Compound; Symmetry; Method; Remark; Result
monoclinic Cu₂HfTe₃; P2₁/m; DFT-LDA; doubtful: it includes the strain energy of another functional's geometry; formation energy -0.35 eV per atom
cubic FeIr₃; Pm3̄m; GGA-PBEsol; -; "density of states within about 0.4 eV of the Fermi level 1.103 states/eV per atom; largest spin moment on one atom 2.239 μB; orbital moment of the most magnetic element 0.106 μB"